At the rMS-RPBEl level, the (11-20) surface plane of B4HfTa (P6/mmm, #191) (9.3 Å thin film) (remark: doubtful: it includes the strain energy of another functional's geometry) shows a surface energy of 2.74 J/m².

At the hybrid DFT (HSE06) level, GeLa3S2 (P-3m1, #164) (remark: doubtful: it includes the strain energy of another functional's geometry) shows a formation energy of -1.89 eV per atom.

According to PET-MAD-S 1.6 (machine-learned potential), the (010) surface of Ti4In (Immm) (7.8 Å film) has a surface energy of 1.90 J/m².

According to r²SCAN+D4, the (11-20) surface plane of AuBa2Cu (R3m, #160) (4.5 Å thin film) has a work function of 2.66 eV.

At the DFT (PBEsol) level, the (10-10) surface of LaNi3Si2 (P63/mmc) (6.8 Å film) shows a work function of 4.33 eV.

According to DFT (PBEsol), a neutral Ca vacancy in CaCu2Ga3 (P6/mmm) (36-atom cell) has a density of states within about 0.4 eV of the Fermi level of 0.309 states/eV per atom.

According to DFT (r2SCAN), the point defect Zn_Co (site 1 of 2) in Co2SiY5 (Fmmm, #69) (1/8 substitution) has a lattice constant a of 10.48 Å, a lattice constant b of 10.69 Å, a lattice constant c of 13.28 Å, a mean distance from the doped site to its nearest neighbour of 2.645 Å and a change in volume per atom of 0.650 %.

At the r²SCAN+SOC level, Hf2Mg2Ti (I4/mmm, #139) shows a density of states within about 0.4 eV of the Fermi level of 0.720 states/eV per atom.

At the r²SCAN+SOC level, the point defect V_Y (q = 0) in BaGe2YZn2 (P6_3/mmc, #194) (36 atoms per supercell, pure elements as reference) (remark: doubtful: it includes the strain energy of another functional's geometry) shows a formation energy of 3.24 eV.

At the optB86b-vdW level, OsTa3 (P4/mmm, #123) shows a calculated band gap of 0.00 eV.

According to DFT-LDA, the point defect Al_As (q = 0) (site 1 of 3) in Al2As3Ga4P3 (Pm, #6) (24 atoms per supercell, pure elements as reference) (remark: doubtful: it includes the strain energy of another functional's geometry) has a formation energy of 3.20 eV.

According to DFT (r2SCAN), the point defect V_Sn (q = 0) (site 6 of 7) in Ge9Sn7 (P1, #1) (supercell size: 32 atoms, chemical potential limit: Sn-rich) has a formation energy of 1.81 eV.